## ZnHgGe2P3As (P1)
SevenNet-l3i5+D3(BJ) (machine-learned potential) results
average volume per atom: 21.8 Å³ per atom